Simulation summary

formula; functional; length of the breaking Rh-O bond in the transition state [Å]; ν‡ (magnitude of the imaginary frequency, fixed slab) [cm-1]; net Bader charge of the adsorbate at the transition state [e]; zero-point energy contribution to the forward activation barrier [eV]
the reaction RhO2* → RhO* + O* on Rh(111); rev-vdW-DF2; 2.50; 131; -1.14; -0.02